We ran PBEsol on the (11-20) surface of CsGeSbBr6 in P312 (7.2 Å film) and found that its ionization energy is 6.21 eV.
We ran PBEsol on the (110) surface of Ca2NbN3 in C2/c (10.8 Å film) and found that its ionization energy is 2.47 eV.
When β-AgGaO2 (100) (13.6 Å thin film) is calculated with optB86b-vdW, the ionization energy is 5.72 eV.
When KTlCl4 (001) in I4_1/a (15.1 Å thin film) is calculated with HSE12s, the ionization energy is 8.84 eV.
When RbCrSe2 (11-20) in R-3m (7.6 Å thin film) is calculated with r2SCAN+rVV10, the ionization energy is 3.66 eV.
We ran LAK on a two-dimensional (2D) nanosheet of SnSSe in P6_3mc (1L) (remark: doubtful) and found that its ionization energy is 6.79 eV.
When BeCd3S4 (100) in I-42m (8.4 Å thin film) is calculated with HSE06, the ionization energy is 6.67 eV.
When the (11-20) surface of InAl3As3Sb in R3m (10.4 Å film) is calculated with HSE06, the ionization energy is 5.39 eV.
We ran HSEsol on SrSbAsO6 (11-20) in P312 (5.1 Å thin film) and found that its ionization energy is 7.53 eV.
When ZrP2O7 (001) in Pnnm (5.4 Å thin film) is calculated with PBEsol, the ionization energy is 8.59 eV.
When the (110) surface of In2F3 in C2/m (8.2 Å film) is calculated with PBEsol, the ionization energy is 5.31 eV.
We ran WC on ordered Ga0.6Al0.4P0.2As0.8 (010) in Cm (4.0 Å thin film) and found that its ionization energy is 5.40 eV.